r²SCAN+rVV10 predicts that C on Se's site in free-standing monolayer 1T-ZrSe2 (remark: depends on the cell's size; a carrier spreads over the cell; not checked against measurements) has a formation energy when neutral (from graphite and solid Se) of 4.53 eV.